Simulation summary

compound	case	theory	remark	electron affinity [eV]
MnBi₂S₄	nanosheet	HSE06	-	4.38
BiSb₅Te₉	nanosheet, ε_xx = +2%, other strain components zero, x ∥ shortest lattice vector	HSE06@PBE	-	4.38
NbS₂Br₂	nanosheet	HSE06@PBE	-	3.42
ScSbTe₃	nanosheet	PBE	-	4.80
ordered Mo₀.₅W₀.₅S₂	nanosheet, biaxial strain ε_∥ = +6%	LDA	-	5.13
In₃Ga₃Se₂STe₃	nanosheet	r2SCAN	doubtful	4.42
ordered W₀.₅Mo₀.₅O₃	nanosheet, uniaxial strain ε_yy = -1%, y in-plane and ⊥ shortest lattice vector	PBE	doubtful	7.65
ZnSnO₂	nanosheet	PBEsol	-	2.61
hafnium diselenide	nanosheet, biaxial strain ε_∥ = -0.5%	r²SCAN+SOC	-	5.46
ordered Sn₀.₅Ge₀.₅Te	nanosheet, biaxial strain ε_∥ = +2%	revPBE	doubtful	3.35
Bi2BrICl4	sheet, +0.5% biaxial strain in its plane	RPBE	doubtful	4.30
ordered Bi₂Te₁.₅Se₁.₅	nanosheet	PBE	-	4.78
HfSnSe₂S₂	nanosheet	HSE06	doubtful	6.23
TiMo₃S₆Se₂	nanosheet	MS2	doubtful	5.87
CoNiBr₄	nanosheet, biaxial strain ε_∥ = +2.25%	r2SCAN	-	5.30
SnSiS₂Se₂	nanosheet	LDA	doubtful	6.14
WSSe	nanosheet	PBE	doubtful	3.34
In3Al2GaSe4Te2	sheet, +3% uniaxial strain along a shortest lattice vector, other dimensions held	PBE+D4	-	4.21
gallium(II) sulfide	nanosheet, uniaxial strain of +1.5% in the sheet plane, transverse to the shortest primitive vector, no Poisson relaxation	PBE+SOC	-	3.77
MnPO₃	nanosheet	r2SCAN	not the ground state	4.59
molybdenum trioxide	nanosheet, uniaxial strain ε_yy = +1%, y in-plane and ⊥ shortest lattice vector	PBE	-	6.46
CdPSe₃	nanosheet	HSE06@PBE	-	3.75
Cu₂MnBr₆	nanosheet, biaxial strain ε_∥ = +0.75%	PBE	-	5.94
CdZnCl4	sheet	r2SCAN	-	3.60